PBEsol+DMFT predicts that orthorhombic AuPd (#59) has a maximum PM-phase persistent d-shell moment of 0.041 μB, a maximum instantaneous local moment of a d shell of 0.642 μB and a quasiparticle mass enhancement factor m*/mb of 1.067. GGA-PBEsol gives tetragonal Lu2PdAg (#123) a mean atomic volume of 20.5 Å3/atom. GGA-PBEsol gives hexagonal RbAu (#187) (on the lattice of CsAu) a theoretical VBM–CBM gap of 1.87 eV. r²SCAN gives trigonal PdTeSe (#156) a cell parameter a of 3.924 angstrom, a lattice parameter c of 5.064 angstrom, a density ρ of 7.696 g/cc and an average nearest-neighbor distance of 2.618 angstrom. GW (G0W0 from HSE06) predicts that orthorhombic Cs3RbBr3I (#38) has a theoretical VBM–CBM gap of 6.47 eV. PET-OMat-S+D3(BJ) (machine-learned potential) predicts that orthorhombic CsRbPb2Cl6 (#31) has a Voigt–Reuss–Hill shear modulus of 8.06 GPa, a modulus of elasticity (Hill average) of 20.97 GPa, a polycrystalline Poisson's ratio ν (Hill average) of 0.302, a vL (polycrystal) of 2.547 km s⁻¹, a speed of sound (shear waves, polycrystal) of 1.357 km s⁻¹ and a Debye temperature (elastic) of 142.0 K. PET-OMAD-S (machine-learned potential) gives trigonal Pb4Si3C (#156) a heat of formation of 0.77 eV per atom. PET-OMat-S (machine-learned potential) gives orthorhombic Si3C (#31) (-0.5% biaxial strain in the (100) plane) a mean atomic volume of 14.8 Å3/atom. M06 gives double perovskite Ba2MgWO6 (Fm-3m) a theoretical min. direct gap of 5.281 eV. r2SCAN+D3(BJ) gives monoclinic InSbS3 (#12) (-1% biaxial strain in the (100) plane) a mean atomic volume of 24.0 Å3/atom. EAM (force field) predicts that γ-TiCu (#129) (+3% shear strain between [100] and [001]) has an energy relative to the unstrained structure of 3.030 meV/atom and a shear stress τ of 2.201 GPa. HSE predicts that rhombohedral HgPbCl6 (#148) (on the lattice of HgSnCl6) has a theoretical VBM–CBM gap of 1.67 eV. PET-OMat-S (machine-learned potential) gives cubic MgTe (#225) (+1% biaxial strain in the (001) plane) an energy relative to the unstrained structure of 1.618 meV/atom and an average in-plane stress (σxx + σyy)/2 (tensile > 0) of 0.948 GPa. WC predicts that monoclinic HfVSi2O7 (#5) (at 4.5 GPa) has a total magnetic moment per atom of 0.27 μB per atom. HSE predicts that trigonal TaV3Zn2C2 (#156) has a mean atomic volume of 12.5 Å3/atom. r²SCAN gives tetragonal MgSc2Pd3 (#123) (+3.6% uniaxial strain along [110]) a cell parameter a of 3.326 angstrom, a lattice parameter c of 9.469 angstrom, a density ρ of 6.876 g/cc, an average nearest-neighbor distance of 2.785 angstrom, a minimum first-shell distance around Mg of 2.774 angstrom and a distance from magnesium to the furthest atom in its first coordination sphere of 3.326 angstrom. HSE gives cubic TiRh2Al (#225) (remark: without LO-TO splitting) a highest optical phonon frequency at Γ of 310 cm⁻¹. r2SCAN-L gives monoclinic HfZrSn2S8 (#12) (remark: doubtful: it includes the strain energy of another functional's geometry) a ΔE_mix vs. P2/m ZrSnS4 and P2/m HfSnS4 of 0.238 meV/atom. B3LYP gives cubic LiBC4N4 (#215) a theoretical min. direct gap of 8.484 eV. DFT-LDA predicts that monoclinic Cu2Ga2Se3Te (#5) (+3.6% shear strain between [100] and [010]) (remark: doubtful: the gap is so narrow that the bands may be crossed or inverted) has a theoretical min. direct gap of 0.037 eV. AM05 gives hexagonal SnCN2 (#194) a mean atomic volume of 16.6 Å3/atom. PET-OMAD-S (machine-learned potential) predicts that NiAs-type SnCu has a lowest q = 0 optical phonon frequency ν_opt (minus sign if imaginary) of 116.5 cm⁻¹. SG4 predicts that rhombohedral Ta3Mo3Pt2 (#155) has a heat of formation of -0.32 eV per atom. r²SCAN predicts that tetragonal Mg2Nb2Ti (#139) has a density ρ of 4.954 g/cc, an average nearest-neighbor distance of 2.820 angstrom, a cell parameter a of 2.820 angstrom, a lattice parameter c of 23.80 angstrom and an average distance from the Nb site to its 12 nearest neighbors of 2.989 angstrom.